Simulation summary

IrO3(NO2)2 (P4_2/mnm); r²SCAN+rVV10 (remark: the magnetic order is undecided); largest atomic moment 0.33 μB; magnetisation 0.00 T; size of the spin polarisation at Fermi level 0.00 %; lead of parallel spins over the best other order -1 meV per magnetic atom
Fe2Co2B (Amm2); r2SCAN meta-GGA (remark: the magnetic order is undecided); largest atomic moment 3.09 μB; magnetisation 2.02 T; size of the spin polarisation at Fermi level 28 %; lead of parallel spins over the best other order 1 meV per magnetic atom; vs observed: Fe2Co2B (amorphous): saturation magnetisation = 1.499 T
HfMo2Mn (P4mm); r2SCAN meta-GGA; largest atomic moment 3.41 μB; magnetisation 0.00 T; size of the spin polarisation at Fermi level 0.00 %; lead of parallel spins over the best other order -8 meV per magnetic atom
Cr5B (I-4m2); r2SCAN meta-GGA; largest atomic moment 2.45 μB; magnetisation 0.00 T; size of the spin polarisation at Fermi level 0.00 %
PbZr3O2 (P-4m2); r²SCAN+rVV10 (remark: the magnetic order is undecided); largest atomic moment 0.57 μB; magnetisation 0.02 T; size of the spin polarisation at Fermi level 13 %; lead of parallel spins over the best other order 0.0 meV per magnetic atom
Ti2Mn3Fe (R-3m); r2SCAN meta-GGA; largest atomic moment 2.17 μB; magnetisation 0.79 T; size of the spin polarisation at Fermi level 52 %
Ca2CuNiN2 (P4_2/mnm); DFT (PBEsol) (remark: the magnetic order is undecided); largest atomic moment 0.55 μB; magnetisation 0.13 T; size of the spin polarisation at Fermi level 74 %; lead of parallel spins over the best other order 2 meV per magnetic atom
La2CuNiO5 (C2/c); r²SCAN+U; largest atomic moment 1.57 μB; magnetisation 0.00 T
SrNbO2 (P-1); r2SCAN meta-GGA; largest atomic moment 0.02 μB; magnetisation 0.01 T; size of the spin polarisation at Fermi level 28 %
BiMnTeO6 (P2_1/c); r²SCAN+U; largest atomic moment 3.32 μB; magnetisation 0.00 T; lead of parallel spins over the best other order -1 meV per magnetic atom
BaFe4O7 (Pmmn); r2SCAN meta-GGA; largest atomic moment 3.59 μB; magnetisation 0.00 T; lead of parallel spins over the best other order -330 meV per magnetic atom
YNiO(PO4) (P-1); r²SCAN+U+rVV10; largest atomic moment 1.66 μB; magnetisation 0.00 T; lead of parallel spins over the best other order -1 meV per magnetic atom
LiBa3RuMoO9 (P-3m1); r²SCAN+U+rVV10; largest atomic moment 1.36 μB; magnetisation 0.00 T; lead of parallel spins over the best other order -48 meV per magnetic atom
Li2Zn6FeGaO8(CO3)2 (Pc); r²SCAN+U; largest atomic moment 3.76 μB; magnetisation 0.00 T; lead of parallel spins over the best other order -231 meV per magnetic atom
NiSc2SbO6 (P-31m); r²SCAN+U+rVV10; largest atomic moment 1.60 μB; magnetisation 0.00 T; size of the spin polarisation at Fermi level 0.00 %; lead of parallel spins over the best other order -10 meV per magnetic atom
CrSbF10 (P2_1/c); r²SCAN+U+rVV10 (remark: the magnetic order is undecided); largest atomic moment 0.83 μB; magnetisation 0.08 T; lead of parallel spins over the best other order 0.0 meV per magnetic atom